| Formula | Space group | System | Theory | Result |
|---|---|---|---|---|
| ordered In₀.₅Ga₀.₅Te | I222 | - | r²SCAN | lattice constant a 6.990 Å; lattice constant b 8.372 Å; lattice constant c 8.483 Å; density 5.884 g/cm³; mean distance to the nearest neighbour 2.885 Å; shortest distance from Ga to its first shell of neighbours 2.659 Å |
| Y₃ZrAs₄ | Cmmm | - | GGA-PBEsol | lattice constant a 8.004 Å; lattice constant b 11.29 Å; lattice constant c 3.985 Å; density 6.064 g/cm³; mean distance to the nearest neighbour 2.793 Å |
| Na₂TlNbO₄ | I4̄2m | +2% biaxial strain in the (110) plane | HSE | lattice constant a 5.866 Å; lattice constant c 8.040 Å; density 4.893 g/cm³; mean distance to the nearest neighbour 2.089 Å; shortest distance from Tl to its first shell of neighbours 2.797 Å; longest distance from Tl to its first shell of neighbours 3.406 Å |
| BiSe₂ | P1̄ | at 4 GPa | rVV10 | lattice constant a 4.031 Å; lattice constant b 5.671 Å; lattice constant c 7.746 Å; density 7.479 g/cm³; mean distance to the nearest neighbour 2.654 Å; shortest distance from Bi to its first shell of neighbours 2.755 Å |
| Na₂Ni₂TeO₆ | C2/m | - | PBE+U | lattice constant a 5.332 Å; lattice constant b 9.074 Å; lattice constant c 5.842 Å; β of the conventional cell 109.3 ° |
| ordered Ge₀.₅Si₀.₅O₂ | I4₁md | +3% biaxial strain in the (001) plane | r²SCAN | lattice constant a 6.263 Å; lattice constant c 5.462 Å; density 5.106 g/cm³; mean distance to the nearest neighbour 1.777 Å; shortest distance from Si to its first shell of neighbours 1.755 Å; longest distance from Si to its first shell of neighbours 1.939 Å |
| CrZn3Se4 | P-43m | no spin | GGA-PBEsol | lattice constant a 5.569 Å; density 5.421 g/cm³; mean distance to the nearest neighbour 2.448 Å |
| ordered Sn₀.₅Si₃.₅C | Imm2 | - | GGA-PBEsol | lattice constant a 3.028 Å; lattice constant b 20.59 Å; lattice constant c 4.865 Å; density 3.716 g/cm³; mean distance to the nearest neighbour 2.126 Å |